Computed values

formula, symmetry, system, functional, remark, result
Bi2BrO4Tb, "P4/mmm, No. 123", vacant terbium site (Va_{Tb}), DD-RSH-CAM, further charges may be stable; 4f levels left out, (0/-3) CTL above the VBM 1.25 eV; (0/-3) CTL below the CBM 1.59 eV
(100) O5SSn surface, "C2/c, No. 15", "outermost layer O, subsurface O and SnOS", r2SCAN, -, position of filled surface states above the valence band edge 0.14 eV; offset of the empty surface band minimum below the bulk CBM 0.50 eV; mean of the two principal surface stresses (tension positive) 0.9 N/m
BaSe3, "P-421m, No. 113", "oxygen-on-selenium substitution (O_{Se}), at (0.19, 0.69, 0.48) on a 4e lattice site", r2SCAN+rVV10 with HSE06 band edges, -, no. of unpaired electrons for defect charge +1 1; no. of unpaired electrons for defect charge 0 0.00; no. of unpaired electrons for defect charge -2 0.00
Cu2HfTe2S, C2/m, "Te vacancy, site 4i at 0.07 0 0.79", r2SCAN with HSE06 band edges, further charges may be stable, no. of unpaired electrons for defect charge +1 1; no. of unpaired electrons for defect charge 0 0.00